HSE06 predicts that AlGa5P4Sb2 [Pmm2, orthorhombic] (remark: without LO-TO splitting) has a top zone-centre optical mode of 417 cm^-1.
r2SCAN predicts that CdMgO2 [R3m, rhombohedral] (remark: without LO-TO splitting) has a top zone-centre optical mode of 567 cm^-1.
LDA gives Cl4GaHg [P-1, triclinic] (remark: without LO-TO splitting) a top zone-centre optical mode of 396 cm^-1.
PBEsol gives Ca2KP2Rb [P4mm, tetragonal] (remark: without LO-TO splitting) a top zone-centre optical mode of 252 cm^-1.
r2SCAN predicts that GePb2Te3 [P-3m1, trigonal] (under an applied pressure of 6 GPa) (remark: without LO-TO splitting) has a top zone-centre optical mode of 160 cm^-1.
r2SCAN gives CGe2Si5 [P3m1, trigonal] (remark: without LO-TO splitting) a top zone-centre optical mode of 636 cm^-1.
PBEsol predicts that Sr2Sc [I4/mmm] (remark: without LO-TO splitting) has a top zone-centre optical mode of 149 cm^-1.
PBEsol gives InLuMg2Y2 [P-3m1, trigonal] (-1.5% equibiaxial strain in (0001)) (remark: without LO-TO splitting) a top zone-centre optical mode of 240 cm^-1.
PBEsol predicts that B2 MnPd [Pm-3m] (-1.2% biaxial strain in the (001) plane) (remark: not the ground state; without LO-TO splitting) has a top zone-centre optical mode of 214 cm^-1.
r2SCAN predicts that L12 Ir3Ti [Pm-3m, cubic] (remark: without LO-TO splitting) has a top zone-centre optical mode of 211 cm^-1.
PBEsol predicts that BaCuScSe3 [P2_1/m, monoclinic] (remark: without LO-TO splitting) has a top zone-centre optical mode of 260 cm^-1.
PET-MAD-S 1.6 (machine-learned potential) predicts that InAl3P2SbAs [Amm2] (at 4.5 GPa) (remark: without LO-TO splitting) has a top zone-centre optical mode of 426 cm^-1.